WNiMg$_2$O$_6$ (space group P2$_1$/c); r2SCAN+U; shortest W–O bond length: 1.90 Å; shortest Ni–O bond length: 1.99 Å; shortest Mg–O bond length: 2.04 Å
ZnNiNb$_2$ (space group P4/mmm); DFT (r2SCAN); shortest Nb–Ni bond length: 2.69 Å; Zn–Zn nearest-neighbor distance: 2.78 Å
PdRh$_6$Ti$_5$ (space group Immm); DFT (r2SCAN); shortest Ti–Rh bond length: 2.55 Å; shortest Ti–Pd bond length: 2.74 Å
GaSc$_4$CSb (space group Cmcm); DFT (r2SCAN); shortest Sc–C bond length: 2.20 Å; shortest Sc–Ga bond length: 2.93 Å; shortest Sc–Sb bond length: 2.94 Å
TiCoY$_2$O$_6$ (space group P2$_1$/c); r2SCAN+U; shortest Ti–O bond length: 1.95 Å; shortest Co–O bond length: 2.09 Å; shortest Y–O bond length: 2.23 Å
Na3Sc2UTe6 (space group C2/m); r2SCAN+rVV10; shortest Sc–Te bond length: 2.96 Å; shortest Na–Te bond length: 3.10 Å; shortest U–Te bond length: 3.13 Å
CoZr6Br15 (space group Im-3m); r2SCAN+rVV10; shortest Co–Zr bond length: 2.48 Å; shortest Zr–Br bond length: 2.68 Å
ZrSe$_3$O$_9$ (space group Cc); DFT (r2SCAN); shortest Se–O bond length: 1.61 Å; shortest Zr–O bond length: 2.06 Å
GaCuSr$_2$ (space group P2$_1$/m); DFT (r2SCAN); shortest Cu–Ga bond length: 2.45 Å; shortest Sr–Cu bond length: 3.10 Å
Zn$_2$CuPdSr (space group Imm2); DFT (r2SCAN); shortest Cu–Zn bond length: 2.49 Å; shortest Pd–Zn bond length: 2.52 Å; shortest Sr–Pd bond length: 3.25 Å
Ga$_2$TiSc$_8$ (space group C2/m); DFT (r2SCAN); shortest Sc–Ga bond length: 2.77 Å; shortest Sc–Ti bond length: 2.90 Å
RhLa$_2$Te (space group P2$_1$/m); r2SCAN+rVV10; shortest La–Rh bond length: 2.87 Å; shortest La–Te bond length: 3.29 Å
Li$_3$IO$_4$ (space group Pmn2$_1$); DFT (r2SCAN); shortest I–O bond length: 1.88 Å; shortest Li–O bond length: 1.93 Å
AlAgPd$_6$ (space group P4/mmm); DFT (r2SCAN); shortest Pd–Al bond length: 2.69 Å; Pd–Pd nearest-neighbor distance: 2.69 Å; shortest Pd–Ag bond length: 2.80 Å
Cu$_2$Ba$_3$Rb$_2$Sb$_2$S$_{10}$ (space group C2/m); r2SCAN+rVV10; S–S nearest-neighbor distance: 2.15 Å; shortest Cu–S bond length: 2.25 Å; shortest Sb–S bond length: 2.43 Å; shortest Ba–S bond length: 3.18 Å; shortest Rb–S bond length: 3.39 Å
HfCsPS$_5$ (space group P$\bar{1}$); r2SCAN+rVV10; shortest P–S bond length: 1.97 Å; shortest Hf–S bond length: 2.43 Å; shortest Cs–S bond length: 3.50 Å
Pd$_{15}$Fe$_4$V (space group P4/mmm); DFT (r2SCAN); shortest Fe–Pd bond length: 2.73 Å; Pd–Pd nearest-neighbor distance: 2.73 Å; shortest V–Pd bond length: 2.73 Å
C$_{10}$H$_{12}$F$_6$O$_6$ (space group P2$_1$/c); r2SCAN+rVV10; shortest H–O bond length: 0.98 Å; shortest C–H bond length: 1.09 Å; shortest C–O bond length: 1.21 Å; shortest C–F bond length: 1.34 Å
Ga$_7$Ni$_2$Y$_2$Ge (space group I4mm); DFT (r2SCAN); shortest Ni–Ga bond length: 2.28 Å; shortest Y–Ge bond length: 2.95 Å; shortest Y–Ga bond length: 3.00 Å
Co$_2$Ti$_5$ (space group C2/c); DFT (r2SCAN); shortest Ti–Co bond length: 2.30 Å
MoNiO$_4$ (space group P2$_1$/c); r2SCAN+U; shortest Mo–O bond length: 1.73 Å; shortest Ni–O bond length: 2.01 Å
CuNi$_4$La (space group P$\bar{6}$m2); DFT (r2SCAN); shortest Ni–Cu bond length: 2.44 Å; Ni–Ni nearest-neighbor distance: 2.44 Å; shortest La–Cu bond length: 2.89 Å
InCuMg$_2$ (space group P6$_3$/mmc); DFT (r2SCAN); shortest Cu–In bond length: 2.64 Å; shortest Mg–Cu bond length: 2.78 Å
InTlNa$_2$O$_4$ (space group P2/m); DFT (r2SCAN); shortest In–O bond length: 2.21 Å; shortest Tl–O bond length: 2.29 Å; shortest Na–O bond length: 2.41 Å
Ir$_6$Ru$_5$Cr (space group Cmmm); DFT (r2SCAN); Ru–Ru nearest-neighbor distance: 2.65 Å; shortest Ru–Ir bond length: 2.67 Å; shortest Cr–Ir bond length: 2.68 Å
SnSb (space group Cmcm); r2SCAN+rVV10; shortest Sn–Sb bond length: 2.88 Å
RhUSb (space group F$\bar{4}$3m); DFT (r2SCAN); shortest Rh–Sb bond length: 2.84 Å; shortest U–Rh bond length: 2.84 Å
NpScO$_3$ (space group Pnma); r2SCAN+U; shortest Sc–O bond length: 2.10 Å; shortest Np–O bond length: 2.33 Å
SrLa3Cr4O12 (space group Cm); r2SCAN+U; shortest Cr–O bond length: 1.93 Å; shortest La–O bond length: 2.43 Å; shortest Sr–O bond length: 2.49 Å
GaPt$_{12}$Hf$_3$ (space group P4/mmm); DFT (r2SCAN); shortest Hf–Pt bond length: 2.79 Å; shortest Pt–Ga bond length: 2.79 Å; Pt–Pt nearest-neighbor distance: 2.79 Å
Sr6Ag3N (space group P21/c); DFT (r2SCAN); shortest Sr–N bond length: 2.60 Å; shortest Sr–Ag bond length: 3.15 Å
GaZn$_2$Ir$_2$NiZr$_3$ (space group Amm2); DFT (r2SCAN); shortest Ni–Ga bond length: 2.43 Å; shortest Ni–Zn bond length: 2.49 Å; shortest Ir–Zn bond length: 2.72 Å; shortest Zr–Ir bond length: 2.76 Å